Simulation summary

0.5 ML O(3-fold hollow)/Mo(110)-(2×1), surface Mo atom (bonded to 2 O and 10 Mo, and to O of the adsorbate; 1.1 Å below the adsorbate-free surface's top heavy atom) beside intact adsorbed acetylacetone (enol), at a coverage of 0.89/nm² / RPBE ΔSCF on r2SCAN+rVV10 geometries (remark: its lab check passed, but had no case like this; at best metastable, as a reacted form is lower) / Mo 3d5/2 core-level binding energy relative to E_F (calibrated against one experimental peak): 228.36 eV / Mo 3d5/2 CLS relative to the substrate component: 0.46 eV
wurtzite ZnO (P6₃mc, #186), N in an interstitial position (Nᵢ), charge +2, spin 1/2, about Cs symmetry, nucleus: O with 4 Zn at 1.93 to 1.98 Å, 4.17 Å from the atom with the most spin, mean of 2 alike / r2SCAN on HSE06 geometries (remark: this charge is never the stable one; the sign means little, as η is near 1) / ¹⁷O quadrupolar coupling constant C_Q: -0.35 MHz
gaseous BiPh2⁻, singlet, anion of: diphenylbismuth / ωB97X-D3(BJ) / Bi(center)–C(ligand) distance: 2.249 angstrom / C–Bi–C valence angle: 94 deg
thermal ALD of RhAl on Al/Rh-terminated RhAl(110) from Rh(Me-amd)(CO)2, then AlI3, then H2, doses: 10 Pa for 2 s then 100 Pa for 10 s then 100 Pa for 10 s, with 5 s purges, Me-amd: N,N'-dimethylacetamidinate / a mean-field microkinetic model on rev-vdW-DF2 (worse than guessing on published processes) (remark: this model missed its lab check; growth from the precursor alone may be false; the precursor already loosens a ligand as it lands; the model has no sink for the precursor's carbon, so any that stays limits growth; by-products leave only because the model's crowding weakens their binding; unlimited, CVD-like growth from an endless supply of gas, off the film's composition, with solid C favoured) / net growth per cycle (GPC) of Al at 100 °C: 0.079 atoms/nm² / net growth per cycle (GPC) of Rh at 100 °C: 2.0 atoms/nm² / net growth per cycle (GPC) of Al at 200 °C: 24 atoms/nm² / net growth per cycle (GPC) of Rh at 200 °C: 580 atoms/nm² / net growth per cycle (GPC) of Al at 300 °C: 1000 atoms/nm² / net growth per cycle (GPC) of Rh at 300 °C: 20000 atoms/nm²
conversion of [Sr(H₂O)₉]²⁺ to dissolved [Sr(SO₄)(H₂O)₇] in water with uptake of one SO₄²⁻ and loss of 2 H₂O, ligand, in any protonation state: sulfate / PBE0-D3(BJ)/SMD//B3LYP-D4 with no outer waters (remark: the same calculation in ωB97M-V/SMD missed its lab check; the method's mean absolute error on like measurements is 8.8 log units) / log stability constant (log₁₀ K) at 25 °C: 8.0
aqueous half-reaction [Ru(C3H4N2)(H2O)5]³⁺ + e⁻ ⇌ [Ru(C3H4N2)(H2O)5]²⁺, ligand, in any protonation state: imidazole / ωB97M-V/C-PCM//B3LYP-D4 with no outer waters and a literature proton hydration energy (remark: the same calculation in ωB97M-V/SMD missed its lab check) / E°_red (vs. SHE): 1.50 V
4H-SiC, As at the C position (As_{C}), polytype 4H, site C_h, q = +1, N_def = 1E20 cm^-3, T = 300 K, BTE-RTA, carrier scattering excluded / r2SCAN + T-matrix and Boltzmann transport (remark: this method missed its lab check on dopants that give free carriers; the defect's scattering is probably a little low) / phonon frequency at 50% cumulative lattice thermal conductivity: 2.6 THz / Λ_ph at 50% cumulative κ_ph: 1600 nm
regular Si-N bond near the interface of nitrided SiO2 on Si(001), 1.5 Å into the amorphous SiO2 from interface 1, total charge 0, reaction: Si-N + HF → Si-F + H-N / hybrid DFT (HSE06) (remark: one path at one site in one model; may include a change elsewhere in the stack; not checked against measurements) / energy of the reaction-path starting point relative to the neutral site and HF at infinite separation: 0.41 eV / final-state energy, E_FS, with the bare neutral site and HF in the gas phase as the energy zero: -0.25 eV
gas-phase dissociation Ru(EtCp)Et⁻ → RuEt + EtCp⁻ / ωB97M-V//ωB97X-D3(BJ) (remark: not checked against measurements; a species has a lower, rearranged form) / ΔE_diss(0 K): 3.00 eV
amorphous SiO2 with 4.1 OH per nm², tetrakis(dimethylamido)hafnium adsorbed on a full inhibitor layer of bis(dimethylamino)dimethylsilane (bound by SiMe2(NMe2)2 + H* → SiC4H12N* + C2H7N; 2.1 per nm²), 1.45 nm² cell / transition-state theory on rev-vdW-DF2//r2SCAN+rVV10 (remark: not checked against measurements; one patch of a glass that a learned potential made; the slab has a lower form; with estimated vibrations) / log10 k_des (k_des in s⁻¹) for desorption of the intact molecule at 150 °C: 12.9
an O vacancy near the interface of amorphous Al2O3 on amorphous InGa3Zn2O8, 0.8 Å into the amorphous InGa3Zn2O8 from interface 2, total charge 0, reaction: the O vacancy + H2 → 2 H on its cations / RPBE (remark: one path at one site in one model; not checked against measurements) / barrier height for the reverse reaction: 1.20 eV
tetragonal (P42/nmc) ZrO2 with Sc on 6.25% of the cation sites and compensating vacancies on 1.56% of the O sites, clamped to the polar phase's (111) plane at -3% biaxial strain, in its own lowest orientation, one quasi-random Zr30Sc2O63 cell / DFT-LDA (remark: not checked against measurements) / orientationally averaged ε_∞: 5.50
amorphous MoO₃, OH coverage 4.1 nm⁻² (native MoOx model), reaction O-[C3H9Si]* + HfCl4 → O-HfCl3* + [C3H9Si]Cl at a full inhibitor layer of (dimethylamino)trimethylsilane (bound by SiMe3(NMe2) + H* → SiC3H9* + C2H7N; 2.7 per nm²), supercell area 1.46 nm², p_gas = 10 Pa / transition-state theory on rev-vdW-DF2//r2SCAN+rVV10 (remark: not checked against measurements; an unconfirmed saddle; one patch of a glass that a learned potential made; with estimated vibrations) / log10 of the net rate per site in s⁻¹ at 150 °C, ignoring competing reactions: -9.3 / log10 of the net rate per site in s⁻¹ at 250 °C, ignoring competing reactions: -7.7 / log10 of the net rate per site in s⁻¹ at 350 °C, ignoring competing reactions: -6.6
pristine RuAl(110), Al atom (bonded to C and 2 Cl, and to 2 Ru and Al of the surface) of intact adsorbed AlMeCl2, at a coverage of 1.00/nm² / RPBE ΔSCF on r2SCAN+rVV10 geometries (remark: not checked against measurements; at best metastable, as a reacted form is lower) / core-level Al 2p3/2 binding-energy shift (relative to Al bonded to C and 2 Cl in gaseous AlMeCl2, after adding the adsorbate-free surface's work function): -3.57 eV
InF3(01-12), reaction In(NMe2)* + 2 F* → In vacancy + InF2(NMe2)(g) at a top In atom (originally bonded to 6 F), 1.17 nm² cell / rev-vdW-DF2//r2SCAN+rVV10 (remark: not checked against measurements) / etch product desorption energy: 4.41 eV
Ga–O bond cleavage in the Ga silicate cluster model [Ga(OH)₃-OSi(OH)₃]⁻ by OH⁻ in aqueous solution, 3 extra explicit H2O, [etchant] = 1 M, hydrolysis pathway / ωB97M-V/C-PCM//B3LYP-D4 (remark: this method missed its lab check; continuum solvation is poor at so high a charge; includes the metal's uptake of water; the metal may hold too few waters; forms with a further bridge, which can be much lower, were left out) / G(reactant complex) − G(separated reactants) at 25 °C: -7.1 kJ mol⁻¹ / Gibbs energy of the activated complex for gallium–oxygen bond rupture minus that of the isolated reactants at 25 °C: 29.1 kJ mol⁻¹ / G(product complex) − G(separated reactants) at 25 °C: 10.5 kJ mol⁻¹
Si₀.₅Ge₀.₅(100)-(2×1) with its dimer atoms each bearing one H, etch step (*Ge)SiF3 + HF(g) → *GeH + SiF4(g) (HF breaking the last Si-Ge back bond; once the site has reacted with 2 HF), initial bond lengths at one Si site: Si–F 1.58, 1.59, 1.59 Å, Si–Ge 2.37 Å, cell area 1.22 nm² / r2SCAN+rVV10 (remark: one random arrangement of the alloy) / d_Ge-H (new bond, product): 1.53 angstrom
gaseous SO2Br2, name: dibromodioxosulfur / binary-encounter-Bethe (BEB) theory on Hartree-Fock orbitals with an ωB97M-V threshold (remark: not checked against measurements) / peak electron-impact total ionization cross section (TICS): 11.5 Å² / peak position of the electron-impact ionization cross section: 79 eV
wurtzite AlN (P63mc), O on N's site next to a vacancy of Al, charge -1, spin 1/2, about C1 symmetry, nucleus: N with 4 Al at 1.89 to 1.90 Å, 2.9 Å from the atom with the most spin / r2SCAN on HSE06 geometries (remark: in a test radical the isotropic part was over 25% off the all-electron value) / isotropic ¹⁴N hfcc: 4.46 MHz / ¹⁴N anisotropic hyperfine constant b (A∥ = a + 2b): 2.59 MHz
wurtzite-type AlN with boron substituted on 8.33% of the cation sites, (0001)-oriented film at -2% biaxial strain, single Al₄₄B₄N₄₈ special quasirandom structure / r2SCAN+rVV10 / CN_eff(Al): 4.0 / average bond length of Al: 1.864 angstrom / CN_eff(B): 3.9 / average bond length of B: 1.641 angstrom / CN_eff(N): 3.8 / average bond length of N: 1.831 angstrom
the reaction Al(CH3)2Br* → Al(CH3)Br* + CH3* on Al/Sc-terminated Al3Sc(111) / rev-vdW-DF2 (remark: this method missed its lab check) / activation energy from the adsorbed reactant: 0.44 eV / E_a,app (from the gas-phase reactant): -1.03 eV
Si₃N₄/Al₀.₂₅Ga₀.₇₅N (polar faces), N atom (bonded to 1 H at 1.01 Å and 2 Si at 1.68 to 1.72 Å; 3.6 Å from the defect's centre; 3.2 Å into the amorphous Si3N4 from the interface at the metal face (0001) of Al0.25Ga0.75N) at an N vacancy (charge +1; 3.4 Å into the amorphous Si3N4 from the interface at the metal face (0001) of Al0.25Ga0.75N) in a stack / hybrid DFT (HSE06) (remark: one small model of the interface) / ground-state IAO charge of N: -1.04 e
amorphous InGaZnO4 of low density (5.53 g/cm³), O atom (bonded to 1 In and 2 Ga; 3.30 Å from the defect) at interstitial H (charge +1; as a hydroxyl; nearest metals Zn at 2.4 Å, Zn at 2.4 Å, Zn at 2.4 Å, Ga at 2.4 Å and In at 2.7 Å) / HSE06 on r2SCAN geometries (remark: such values missed their lab check; a learned potential made the glass) / ¹⁷O quadrupole coupling constant (C_Q): 5.58 MHz
coincidence interface of Ir(111) with N-terminated wurtzite AlN(000-1), 4:3 surface unit cells, twist angle 30°, in-plane strain in AlN of 1% and 1% / RPBE (remark: the same calculation in r2SCAN missed its lab check; an idealized interface) / interfacial adhesion energy: 2.44 J/m² / interfacial work of separation, each face keeping its own interfacial atoms: 3.44 J/m²
a-Ga-Zn-O (cation ratio Ga:Zn = 5:1), O atom (bonded to 3 Ga; 2.55 Å from the defect) at interstitial H (charge -1; as H on metal; nearest metals Ga at 1.6 Å, Ga at 2.5 Å, Ga at 2.8 Å, Ga at 3.0 Å and Ga at 3.3 Å) / DFT (r2SCAN) (remark: such values missed their lab check; a learned potential made the glass; usually not the lowest form at this charge) / ¹⁷O quadrupole coupling constant (C_Q): 4.86 MHz / electric-field-gradient (EFG) asymmetry η: 0.65
wurtzite-type ZnO with magnesium substituted on 33.3% of the cation sites, (0001)-oriented film at -1% biaxial strain, single Zn₃₂Mg₁₆O₄₈ special quasirandom structure / r2SCAN+rVV10 / volume per cation: 23.21 Å3 / axial ratio: 1.626 / mean wurtzite internal parameter u: 0.3777 / (σ_xx + σ_yy)/2 with z along the plane normal, tensile positive: -2.2 GPa
O vacancy near the interface of amorphous SiO₂ on monolayer MoS₂, at a depth of 2.7 Å in amorphous SiO₂ from interface 1, 2-fold coordinated by Si / TASK (remark: one site in one model; not converged with the cell's size; the same calculation in HSE06 missed its lab check) / effective correlation energy U (negative for negative-U behavior), charge state +1: -0.15 eV
a 2-atom Ag cluster on bare Ge(100), with buckled dimers (p(2×2)), lowest form found, unreacted with the surface / r2SCAN+rVV10 (remark: this method missed its lab check) / E_f/atom, referenced to the bulk metal: 0.62 eV / cluster binding energy per atom with respect to atoms in vacuum (> 0 if bound): 2.55 eV
gas-phase dissociative electron attachment e⁻ + AlMe2Br → AlMe2 + Br⁻ / r2SCAN-D4//ωB97X-D3(BJ) (remark: not checked against measurements) / thermochemical threshold at 0 K: 1.20 eV
single Ru adatom on Cu(111) with Ta in a quarter of its top layer / r2SCAN+rVV10 (remark: this method missed its lab check on metal adatoms; the adatom is metastable, as it's lower once it enters or rearranges the surface; the added element's arrangement is assumed) / atomic adsorption energy with respect to the isolated atom (negative means binding): -5.315 eV
RhI(PF₃)₂···AlClI₂ product complex formed by gas-phase ligand exchange between RhCl(PF₃)₂ and AlI₃, multiplicity: singlet / r2SCAN-D4//ωB97X-D3(BJ) (remark: not checked against measurements) / enthalpy relative to the separated reactants at 298 K: -202.9 kJ mol⁻¹
β-Si₃N₄ (P6₃/m, #176), H–O defect pair (Hᵢ–Oᵢ), charge 0, spin 1/2, about C1 symmetry, nucleus: Si with 4 N at 1.71 to 1.75 Å, 2.94 Å from the atom with the most spin / r2SCAN on HSE06 geometries (remark: this charge is never the stable one) / ∫(ρ↑ − ρ↓) dV over the atom's Voronoi cell: 0.002 electrons